Calculated properties

formula	space group	lab value	method	average electron effective mass [m₀]
rhombohedral LuCl3 (lutetium(III) chloride)	R-3	-	r²SCAN	1.84
Li2SrGeO4	I-42m	-	r²SCAN	0.47
Ba2PbTeO6	R-3	-	r²SCAN	0.47
trigonal Ga3AsTe2Br2	P3m1	-	r²SCAN+rVV10	0.18
monoclinic HfSe3 (hafnium triselenide)	P21/m	-	r²SCAN+rVV10	0.39
monoclinic AsSI (arsenic sulfoiodide)	P21/c	-	r²SCAN+rVV10	1.42
monoclinic BaSb2O4	P21/m	-	r²SCAN	1.51
chalcopyrite cadmium germanium arsenide	-	electron mass = 0.035 m_e (chalcopyrite, 300 K)	r²SCAN+rVV10	0.03